Calculated properties

Formula; System; Method; Remark; Number of Bader electrons that the electrode gains from the defect; Length of the O atom's shortest bond, to Al [Å]; Bader charge of the O atom [e]
O_i in an Mo(110)/a-Al₂O₃/Mo(110) stack; 1.3 Å from the outermost atomic plane of the electrode at interface 2, 8.9×10¹³ cm⁻²; DFT (r2SCAN); one site in one model; -0.98; 2.01; -1.28